Simulation summary

When orthorhombic YAuTe2 [Amm2, orthorhombic] is calculated with HSE06 + spin-orbit coupling, the Seebeck coefficient at zero doping and T = 300 K is -1 μV K⁻¹, the Seebeck coefficient at zero doping and T = 600 K is -2 μV K⁻¹ and the Seebeck coefficient at zero doping and T = 900 K is -3 μV K⁻¹.
We ran HSE06 + spin-orbit coupling on orthorhombic Ca3SnF2 [Cmcm, orthorhombic] and found that its intrinsic Seebeck coefficient along the a axis at 900 K is -68 μV K⁻¹, its intrinsic b-axis thermopower at 900 K is -421 μV K⁻¹ and its undoped c-axis Seebeck coefficient at 900 K is -705 μV K⁻¹.